Calculated properties

GdGaO3 [Pnma], interstitial Fe by DFT-r2SCAN (remark: with the framework broken) => E_b of one added Fe atom -5.50 eV
FeSb2Se4 [#12] by r²SCAN+rVV10 => V/N 25.3 Å³ per atom
SnLa3O6 [#148], gallium-on-tin substitution by the study of a defect (r²SCAN, against HSE06's band edges) => formation energy of the defect with the Fermi level at mid-gap, under growth conditions that favour it 0.19 eV
Ba3GeO4 [#31] by DFT-r2SCAN => V/N 20.4 Å³ per atom
Sn8Ge15VO48 [#1] by DFT-r2SCAN => calculated density 4.94 g cm⁻³, formation energy ΔE_cp relative to the most competing phases 83 meV atom⁻¹, atomization energy per atom 4.92 eV atom⁻¹
MnCo10B3 [Fm-3m], (100) surface by DFT-r2SCAN => work function 4.36 eV
cubic antiperovskite Ba3SbN [Pm-3m], (110) surface by DFT-r2SCAN => ionization energy 1.48 eV
orthorhombic TaNaO3 [#62], (110) surface plane by DFT-r2SCAN => surface formation energy 1.15 J/m2